Simulation summary

Cs2CuAuBr6 in I4/mmm, on the lattice of Cs2CuAuI6 / HSE06 (remark: doubtful: two programs disagree under PBEsol) / mean distance from the Br site to its first shell of neighbours: 2.390 Å
Hg2InAlBr4 in Cm / PBEsol / mean distance from the Br site to its first shell of neighbours: 2.317 Å